1. monoclinic ordered InGa0.5Al0.5Se3 [C2/c]: r2SCAN+rVV10 volume 25.8 Å³ per atom
2. tetragonal Hf2Pt2Au [P4/mbm]: DFT-r2SCAN volume 18.5 Å³ per atom
3. tetragonal Ba2Ag3In5 [P-4m2]: DFT-r2SCAN volume 27.9 Å³ per atom
4. cubic Ru2HfGe [Fm-3m]: DFT-r2SCAN volume 15.0 Å³ per atom
5. Tl3InCr2Cl9 [P-3m1]: r2SCAN+U+rVV10 volume 25.5 Å³ per atom
6. Sm5DyN6 [C2/m]: DFT-r2SCAN volume 15.9 Å³ per atom
7. tetragonal La2Rh3AlSi4 [P-4m2]: DFT-r2SCAN volume 17.9 Å³ per atom
8. monoclinic Rb2CmO3 [C2/m]: DFT-r2SCAN volume 18.9 Å³ per atom
9. tetragonal ZrMn3Ni12 [P4/mmm]: DFT-r2SCAN volume 11.6 Å³ per atom
10. rhombohedral Y2RhZn16 [R3m]: DFT-r2SCAN volume 15.4 Å³ per atom
11. orthorhombic Pb2CdCl6 [Pnnm]: r2SCAN+rVV10 volume 30.1 Å³ per atom
12. rhombohedral Mg3Cu8Sn [R3m]: DFT-r2SCAN volume 14.2 Å³ per atom
13. tetragonal K4CrS4 [P42/nmc]: r2SCAN+rVV10 volume 28.3 Å³ per atom
14. tetragonal MoPt3 [P4/mmm]: DFT-r2SCAN volume 15.2 Å³ per atom
15. rhombohedral ScCo3Si7 [R-3c]: DFT-r2SCAN volume 12.7 Å³ per atom
16. monoclinic CsNiAsF6 [C2]: r2SCAN+U volume 18.1 Å³ per atom
17. monoclinic Rb2CuMnI6 [Cm]: r2SCAN+U+rVV10 volume 37.7 Å³ per atom
18. orthorhombic Sc4Pd7Si2 [Pbam]: DFT-r2SCAN volume 16.3 Å³ per atom
19. orthorhombic Mo2CoRh [Pmmm]: DFT-r2SCAN volume 13.8 Å³ per atom
20. AgCuSn2Se4 [Fmm2]: r2SCAN+rVV10 volume 25.2 Å³ per atom
21. monoclinic Mg4RhAu [C2/m]: DFT-r2SCAN volume 17.8 Å³ per atom
22. orthorhombic AgPuO3 [Pnma]: r2SCAN+U volume 14.0 Å³ per atom
23. tetragonal YPt2Ga2 [P4/nmm]: DFT-r2SCAN volume 18.2 Å³ per atom
24. MgZn6Ga [Pmm2]: DFT-r2SCAN volume 16.0 Å³ per atom